At the r2SCAN level, trigonal Li3LuF6 (P-31c, trigonal) shows a net spin moment of 0.00 μB/atom. According to r2SCAN+rVV10, monoclinic Li3BO3 (P21/c, monoclinic) has a shear modulus of elasticity of 46 GPa.